Calculated properties

When N2S3O [Cc] is calculated with HSE06, the calculated minimum direct band gap is 3.15 eV and the calculated band gap with SOC is 3.04 eV.

We ran HSE06 on Ga2CuSe3Cl [Cm] and found that its calculated minimum direct band gap is 1.76 eV and its calculated band gap with SOC is 1.76 eV.

When NbTl5S4Cl2 [Amm2] is calculated with HSE06, the calculated minimum direct band gap is 2.58 eV, the calculated band gap with SOC is 2.18 eV and the calculated Eg^dir (with SOC) is 2.50 eV.

We ran HSE06 on Mg6Ge2Si [Immm] and found that its calculated minimum direct band gap is 0.79 eV and its calculated band gap with SOC is 0.47 eV.

We ran HSE06 on BeH2Br2 [C2/c] and found that its calculated minimum direct band gap is 5.70 eV and its calculated band gap with SOC is 5.51 eV.

When tungsten(VI) oxide [P-421m] is calculated with HSE06, the calculated minimum direct band gap is 2.50 eV, the calculated band gap with SOC is 2.43 eV and the calculated Eg^dir (with SOC) is 2.43 eV. In the lab, WO3 (P21/c) shows a smallest direct gap of 3.5 eV (direct optical gap, photoelectrochemical) and a band gap of 2.8 eV (approximate).

When FrRa2Zn2F9 [R3m] is calculated with r2SCAN, the calculated minimum direct band gap is 5.47 eV, the calculated band gap with SOC is 5.32 eV and the calculated Eg^dir (with SOC) is 5.32 eV.

When AuLaCaTe3 [Cmcm] is calculated with r2SCAN+rVV10, the calculated minimum direct band gap is 1.14 eV and the calculated band gap with SOC is 0.86 eV.

We ran HSE06 on aluminum tantalate [Pnc2] and found that its calculated minimum direct band gap is 5.52 eV, its calculated band gap with SOC is 5.20 eV and its calculated Eg^dir (with SOC) is 5.42 eV.

We ran HSE06 on triplite lithium copper fluorosulfate and found that its calculated minimum direct band gap is 4.39 eV.

We ran HSE06 on C12H24N6O6S4 [P-1] and found that its calculated minimum direct band gap is 4.40 eV and its calculated band gap with SOC is 4.40 eV.

When RbBiSnBr6 [P312] is calculated with HSE06, the calculated minimum direct band gap is 3.19 eV, the calculated band gap with SOC is 2.33 eV and the calculated Eg^dir (with SOC) is 2.36 eV.